Computed values

## CsKRb$_{2}$Mg$_{4}$Bi$_{4}$ (I4mm, #107)
LDA results
volume: 33.6 A^3/atom

## ZrPd$_{6}$Pt$_{2}$ (Immm, #71)
r²SCAN results
calculated density: 13.37 g cm⁻³
⟨d$_{NN}$⟩: 2.786 Å
lattice parameter a: 3.944 Å
unit-cell edge length b: 8.367 Å
unit-cell parameter c: 8.432 Å
average nearest-neighbor distance around Pt (CN = 12): 2.798 Å